Simulation summary

formula; symmetry; functional; result
tetragonal Al₃GaSb₄; I4̄2m; r2SCAN+rVV10; "crystal density 4.56 g cm⁻³; ΔE vs. competing phases 2 meV per atom; E_coh 3.41 eV/atom"
ScNb3O6; R32; DFT-r2SCAN; "crystal density 5.80 g cm⁻³; ΔE vs. competing phases 20 meV per atom; E_coh 6.96 eV/atom"
monoclinic TiO₄Se; C2/m; r2SCAN+D4; "crystal density 3.95 g cm⁻³; ΔE vs. competing phases 23 meV per atom"
BiScO3; Pna21; DFT-r2SCAN; "crystal density 7.43 g cm⁻³; E_coh 5.51 eV/atom"